We ran r²SCAN+U on rhombohedral ZnCo3O7 [No. 148] and found that its shear modulus is 46.5 GPa, its Young's modulus is 124 GPa, its Poisson ratio is 0.33, its density is 5.27 g/cm³, its hydrostatic bulk modulus is 105 GPa and its universal anisotropy index is 6.6.
When rhombohedral Tl2PbPo2 [No. 166] is calculated with r²SCAN+rVV10, the mean Bader charge (Tl) is 0.29 e, the mean Bader charge (Pb) is 0.63 e and the mean Bader charge (Po) is -0.60 e.
When orthorhombic ordered Rb0.5Li0.5LaSe2 [No. 63] is calculated with r²SCAN+rVV10 shifted to the HSE06 gap, the refractive index at long wavelengths is 2.32, the electronic permittivity is 5.38, the refractive index at 589 nm is 2.49, the birefringence at long wavelengths is 0.046, the birefringence at 589 nm is 0.062 and the onset of direct absorption at 1 per μm is 2.87 eV.
When tetragonal La2AuO4 [No. 139] is calculated with r²SCAN, the electrons per atom (filled shells, La 5d) is 1.2, the band centre from the Fermi level (filled shells, La 5d) is -3.50 eV, the electrons per atom (filled shells, La 4f) is 0.2, the band centre from the Fermi level (filled shells, La 4f) is -2.59 eV, the electrons per atom (filled shells, Au 5d) is 9.1 and the band centre from the Fermi level (filled shells, Au 5d) is -4.40 eV.
When tetragonal HfPt5P [No. 123] is calculated with r²SCAN, the mean Bader basin volume (Hf) is 11.3 Å³, the mean Bader basin volume (Pt) is 17.6 Å³ and the mean Bader basin volume (P) is 11.3 Å³.
When orthorhombic La2Pd3In5 [No. 36] is calculated with r²SCAN, the states at the Fermi level per eV per atom of its element (La 5d) is 0.79, the states at the Fermi level per eV per atom of its element (La 4f) is 0.098, the states at the Fermi level per eV per atom of its element (Pd 4d) is 0.19, the states at the Fermi level per eV per atom of its element (In 5s) is 0.062 and the states at the Fermi level per eV per atom of its element (In 5p) is 0.49.
We ran r²SCAN on BaPdZn [P63/mmc] and found that its shear modulus is 17.4 GPa, its Young's modulus is 46.5 GPa, its Poisson ratio is 0.34, its density is 6.43 g/cm³, its hydrostatic bulk modulus is 45.9 GPa and its universal anisotropy index is 0.34.
We ran r²SCAN+rVV10 on monoclinic K2InNpCl6 [No. 12] and found that its effective density of valence states at 300 K is 1e+21 per cm³, its distance to the next valence band of its spin is 0.09 eV and its distance to the valence top of the other spin is 1.21 eV.
We ran r²SCAN shifted to the HSE06 gap on orthorhombic K2YF5 [No. 62] and found that its refractive index at long wavelengths is 1.45, its electronic permittivity is 2.10, its refractive index at 589 nm is 1.46, its birefringence at long wavelengths is 0.003, its birefringence at 589 nm is 0.003 and its Abbe number is 100.
We ran r²SCAN+U+rVV10 on triclinic TlPbMnCl6 [No. 1] and found that its site moments (Mn) is 3.75 μB.
When rhombohedral Ba2Pd6SiB [No. 166] is calculated with r²SCAN, the absorption of a small sphere in water (400 to 700 nm) is 20 μm²/μm³ and the absorption of a small sphere in water (700 to 1350 nm) is 8.7 μm²/μm³.
We ran r²SCAN+U+rVV10 on monoclinic CoTeO4 [No. 10] and found that its mean electron effective mass is 0.50 electron masses.
When monoclinic CsInNbCl6 [No. 15] is calculated with r²SCAN+rVV10, the site moments (Nb) is 0.63 μB.
We ran r²SCAN on monoclinic Li3InF6 [No. 14] and found that its nearest neighbours (Li–F) is 1.90 Å and its nearest neighbours (In–F) is 2.07 Å.
We ran r²SCAN on Ca2CuTeO6 [P21/c] and found that its gap slope with pressure is -11.0 meV/GPa, its computed gap slope with log volume is 1.51 eV, its computed least direct gap slope with log volume is 1.51 eV, its log moment slope with log volume is -0.05 and its hydrostatic bulk modulus is 137 GPa.
We ran r²SCAN on Zr12In3Ga [P4/mmm] and found that its nearest neighbours (Zr–Ga) is 3.06 Å, its nearest neighbours (Zr–Zr) is 3.06 Å and its nearest neighbours (Zr–In) is 3.14 Å.
We ran HSE06 on rhombohedral RaPb2(CO3)2F2 [No. 166] and found that its computed band gap is 5.4 eV.
When hexagonal AgCuFe2O4 [No. 187] is calculated with HSE06, the computed band gap is 1.8 eV.
When monoclinic Li3Ce2TiSe6 [No. 12] is calculated with HSE06, the computed band gap is 2.0 eV.
When monoclinic RbTl2TaBr8 [No. 10] is calculated with r²SCAN+rVV10 shifted to the HSE06 gap, the computed onset above band gap is 0.06 eV, the onset of direct absorption at 10 per μm is 1.97 eV, the direct absorption at 589 nm is 15 per μm and the efficiency of an ideal solar cell 0.5 μm thick by direct absorption is 26.6 %.
We ran r²SCAN on tetragonal BaCa2LaRu [No. 123] and found that its unscreened plasma energy of free electrons is 2.58 eV, its least unscreened plasma energy over polarisations is 2.25 eV, its lowest plasmon is 10.60 eV, its plasmonic quality −ε1/ε2 at 633 nm is 0.19, its sunlight absorbed by an opaque piece is 45 % and its daylight through a 10 nm film is 34 %.
We ran HSE06 on tetragonal CaAgP [No. 129] and found that its computed least direct gap is 0.86 eV and its computed band gap with spin-orbit coupling is 0.86 eV.
When MgGaAlSe4 [I-4] is calculated with r²SCAN+rVV10 shifted to the HSE06 gap, the onset of direct absorption at 1 per μm is 3.29 eV, the computed onset above band gap is 0.03 eV, the onset of direct absorption at 10 per μm is 3.87 eV, the direct absorption at 589 nm is 0.00 per μm and the efficiency of an ideal solar cell 0.5 μm thick by direct absorption is 2.3 %.
We ran r²SCAN on Sr2H3F [Pmc21] and found that its distance to the next valence band is 0.00 eV.